First-principles data

1. C₁₂H₁₃N₅O₂S (P-1, #2): r²SCAN+rVV10 shifted to the HSE06 gap RI at 589 nm (vibration direction 52° from b) 1.53, refractive index at 38° from [001] at a wavelength of 589 nm 1.94, refractive index at 589 nm in a direction 41° from the a axis 2.06